{"formula": "Sb-for-Si substitution at plane 2, site 2 (4-fold coordinated by Si) in a-Ti0.33Si0.67-on-Si contact sample 4", "xc": "r2SCAN meta-GGA", "dopant-induced volume change [Å3]": 4.22, "residual energy (dopant removed) [eV]": 0.00071, "magnitude of the irreversible volume change left after dopant removal [Å3]": 0.0081}
{"formula": "As_Si defect coordinated to 2 Ge and 2 Si at site 1 in plane 1 of Si0.5Ge0.5/a-Ti0.33(Si,Ge)0.67 junction sample 2", "xc": "r2SCAN meta-GGA", "dopant-induced volume change [Å3]": 2.00, "residual energy (dopant removed) [eV]": 0.00072, "magnitude of the irreversible volume change left after dopant removal [Å3]": 0.11}
{"formula": "Se_Si defect coordinated to 2 Ge and 2 Si at site 2 in plane 4 of Si0.5Ge0.5/a-Ti0.50(Si,Ge)0.50 junction sample 13", "xc": "r2SCAN meta-GGA", "dopant-induced volume change [Å3]": 7.63, "residual energy (dopant removed) [eV]": 0.00056, "magnitude of the irreversible volume change left after dopant removal [Å3]": 0.16}
{"formula": "As for Si in the film (site 23, with 7 Ti and 2 Si as neighbours) at a contact of amorphous Ti0.50Si0.50 on Si, wide sample 7", "xc": "r2SCAN meta-GGA", "dopant-induced volume change [Å3]": 3.38, "residual energy (dopant removed) [eV]": 0.0016, "magnitude of the irreversible volume change left after dopant removal [Å3]": 0.049}
{"formula": "a-Ti0.33Si0.67/Si contact sample #3 with Si-site B in the film (site #3, neighbors 2 × Ti, 4 × Si)", "xc": "r2SCAN meta-GGA", "dopant-induced volume change [Å3]": -1.15, "residual energy (dopant removed) [eV]": 0.0019, "magnitude of the irreversible volume change left after dopant removal [Å3]": 0.24}
{"formula": "P for Ge in plane 2 (site 3, with 2 Ge and 2 Si as neighbours) at a contact of amorphous Ti0.50(Si,Ge)0.50 on Si0.5Ge0.5, sample 9", "xc": "r2SCAN meta-GGA", "dopant-induced volume change [Å3]": 6.38, "residual energy (dopant removed) [eV]": 0.0032, "magnitude of the irreversible volume change left after dopant removal [Å3]": 0.26}